tetragonal Cs₂HgF₄ (space group I4/mmm, tetragonal) by DFT-r2SCAN -> hole effective mass m_h* in the (001) plane 0.75 m_0
alpha-CdUO₄ by DFT-r2SCAN -> hole effective mass m_h* in the (001) plane 1.4 m_0, hole eff. mass (c direction) 2.3 m_0
monoclinic Ca₅GeSe₆ (space group C2/m, monoclinic) by r2SCAN+rVV10 -> hole effective mass at 11° from [101] 1.4 m_0, hole mass along the b-axis 2.4 m_0, hole effective mass at 11° from [10−1] 4.3 m_0
tetragonal LaNpO₂Cl₂ (space group P4mm, tetragonal) by DFT-r2SCAN -> hole effective mass m_h* in the (001) plane 7.2 m_0
monoclinic TlMgSbS₃ (space group P2₁/m, monoclinic) by r2SCAN+rVV10 -> hole eff. mass (10° from a) 0.35 m_0, hole mass along the b-axis 0.37 m_0, hole effective mass at 10° from the c* axis 2.2 m_0
triclinic Li₄Co₃MnO₈ (space group P-1, triclinic) by r2SCAN+U -> hole effective mass at 8° from [110] 1.1 m_0, hole effective mass at 22° from [1−10] 8.1 m_0
monoclinic C₇H₁₉IN₂ (space group P2₁, monoclinic) by r2SCAN+rVV10 -> hole effective mass at 18° from [10−1] 3.4 m_0, hole effective mass at 17° from [101] 16 m_0, hole mass along the b-axis 19 m_0
CsTl2Br2Cl (space group I4/mmm) by r2SCAN+rVV10 -> hole effective mass m_h* in the (001) plane 0.48 m_0, hole eff. mass (c direction) 6.9 m_0
monoclinic PuTiO₅ (space group C2/m, monoclinic) by DFT-r2SCAN -> hole mass along the b-axis 2.0 m_0, effective hole mass along the ab-plane normal 31 m_0
monoclinic LuTa₃O₉ (space group P2₁/m, monoclinic) by DFT-r2SCAN -> hole mass along the b-axis 1.4 m_0, hole mass 6° off the c-axis 3.6 m_0, hole mass 6° off the bc-plane normal 7.8 m_0
monoclinic K₂PbNpCl₈ (space group P2/m, monoclinic) by r2SCAN+rVV10 -> hole mass 2° off the bc-plane normal 2.1 m_0, hole mass 2° off the c-axis 2.3 m_0, hole mass along the b-axis 6.2 m_0
orthorhombic FrGaO₂ (space group Ima2, orthorhombic) by DFT-r2SCAN -> hole effective mass along the a axis 1.6 m_0, hole mass along the b-axis 7.4 m_0, hole eff. mass (c direction) 15 m_0
tetragonal Fr₂V₃O₈ (space group P4bm, tetragonal) by r2SCAN+U -> hole effective mass m_h* in the (001) plane 5.2 m_0
CaCe2PN5 (space group I4/mcm) by DFT-r2SCAN -> hole effective mass m_h* in the (001) plane 0.60 m_0, hole eff. mass (c direction) 0.61 m_0
monoclinic C₇H₇FN₂S (space group P2₁/c, monoclinic) by r2SCAN+rVV10 -> effective hole mass along the ab-plane normal 8.7 m_0, hole mass along the b-axis 14 m_0
BaSrZnSe3 (space group Pnma) by r2SCAN+rVV10 -> hole eff. mass (c direction) 0.71 m_0, hole effective mass along the a axis 0.96 m_0, hole mass along the b-axis 3.5 m_0